Computed values

Q: What does r2SCAN+rVV10 give for lanthanum bismuth oxide (LaBi3O6) (C2, no. 5)?
A: The net spin moment is 0.0 μB/atom.

Task: estimate the r2SCAN+U result for nickel chromium oxide (NiCr3O6) (R3, no. 146).
Answer: net spin moment 0.0 μB/atom

Task: estimate the DFT-HSE06 result for strontium copper oxide (SrCuO2) (P42/mmc, no. 131).
Answer: net spin moment 0.0 μB/atom

Task: estimate the r2SCAN+rVV10 result for BiMg2Se3F (P1, no. 1).
Answer: net spin moment 0.0 μB/atom

Task: estimate the r2SCAN+rVV10 result for pyrite-type MgTe2 (Pa-3).
Answer: net spin moment 0.0 μB/atom

Task: estimate the r2SCAN+rVV10 result for cesium silver zinc arsenide (Cs2Ag2ZnAs2) (C2/m, no. 12).
Answer: net spin moment 0.0 μB/atom

Task: estimate the r2SCAN+rVV10 result for MoPNSe3 (Pmma).
Answer: net spin moment 0.0 μB/atom

Q: What does DFT-HSE06 give for zirconium tantalum oxide (ZrTa2O6) (P42/mnm, no. 136)?
A: The net spin moment is 0.0 μB/atom.